* tetragonal ordered Sc0.4In0.2Ga0.4N (I4mm, #107): WC (remark: doubtful: it includes the strain energy of another functional's geometry) E_form -0.82 eV/atom
* tetragonal MgB2Te4 (I4/m, #87): SevenNet-l3i5 (machine-learned potential) E_form 0.09 eV/atom
* Ir2PtCu (P4/mmm): r²SCAN E_form 0.17 eV/atom
* Co7Ni2 (P-31m): r²SCAN E_form -0.01 eV/atom
* hexagonal PbHf4C2Se (P-6m2, #187): HSE E_form -1.02 eV/atom
* orthorhombic CdNi5 intermetallic (Cmmm, #65): optPBE-vdW (remark: doubtful: it includes the strain energy of another functional's geometry) E_form 0.11 eV/atom
* tetragonal BaAgPb6 intermetallic (P4/mmm, #123): PET-MAD-S 1.6 (machine-learned potential) E_form -0.19 eV/atom
* orthorhombic barium magnesium arsenide Ba2MgAs2 (Cmc2_1, #36): GGA-PBEsol E_form -1.07 eV/atom
* monoclinic La3Cu2Ga4 intermetallic (C2/m, #12): r²SCAN E_form -0.59 eV/atom
* orthorhombic Hf5Ga6 intermetallic (Cmmm, #65): GGA-PBEsol E_form -0.49 eV/atom
* orthorhombic titanium vanadium chromium nitride TiV2CrN4 (Imma, #74), Imma ordered phase, 46% dissimilar pairs: r²SCAN (remark: doubtful: it includes the strain energy of another functional's geometry) E_form -1.31 eV/atom
* orthorhombic cadmium tin arsenide (Ama2, #40): r²SCAN E_form -0.17 eV/atom; vs lab value: CdSnAs2 (I-42d): formation enthalpy = -60.7 kJ/mol
* tetragonal CoCu2Pb2O2S2 (I4/mmm, #139): MS0 (remark: doubtful: it includes the strain energy of another functional's geometry) E_form -0.53 eV/atom
* monoclinic HgSbSe2I (C2/m, #12): GGA-PBEsol E_form -0.30 eV/atom
* tetragonal MgY2Ag intermetallic (P4/mmm, #123): AM05 (remark: doubtful: it includes the strain energy of another functional's geometry) E_form -0.19 eV/atom
* tetragonal TiAu4Zn3 intermetallic (I4_1/amd, #141): SG4 E_form -0.26 eV/atom
* triclinic Hg3STe2 (P1, #1): MS0 (remark: doubtful: it includes the strain energy of another functional's geometry) E_form -0.16 eV/atom
* orthorhombic Ce5P4S (Immm, #71): PET-OMat-S (machine-learned potential) E_form -1.64 eV/atom
* tetragonal ordered Ga0.8Al0.2P (I-4m2, #119): r²SCAN E_form -0.57 eV/atom
* LaPdGaSi (Cmcm): r²SCAN E_form -0.86 eV/atom
* InGa4Al2P7 (R3m): r²SCAN E_form -0.54 eV/atom
* hexagonal VRuGa intermetallic (P6_3/mmc, #194): r²SCAN E_form -0.32 eV/atom
* hexagonal tungsten molybdenum chromium nitride W2MoCrN4 (P-6, #174): BEEF-vdW (remark: doubtful: it includes the strain energy of another functional's geometry) E_form -0.20 eV/atom
* tetragonal AgPtCuAl5 intermetallic (P4mm, #99): SCAN (remark: doubtful: it includes the strain energy of another functional's geometry) E_form -0.38 eV/atom
* monoclinic ordered In0.25Al0.125Ga0.625P0.75Sb0.25 (Pm, #6): DFT-LDA (remark: doubtful: it includes the strain energy of another functional's geometry) E_form -0.23 eV/atom
* rhombohedral TiSiC2 (R3m, #160): HSE (remark: doubtful: it includes the strain energy of another functional's geometry) E_form -0.17 eV/atom
* orthorhombic FeSr2O3H (Immm, #71): r²SCAN E_form -2.12 eV/atom
* tetragonal Zn4PbS3Se2 (I-4m2, #119): GGA-PBEsol E_form -0.62 eV/atom
* cubic PtRh3Al4 intermetallic (Im-3m, #229): LAK (remark: doubtful: it includes the strain energy of another functional's geometry) E_form -1.07 eV/atom
* trigonal IrLaSbO6 (P312, #149): GGA-PBEsol E_form -1.89 eV/atom
* orthorhombic iron manganese germanide Fe5Mn6Ge (Immm, #71): GGA-PBEsol (remark: doubtful) E_form -0.06 eV/atom
* tetragonal lithium gold aluminum selenide LiAuAl2Se4 (I-42m, #121): BLYP E_form -0.95 eV/atom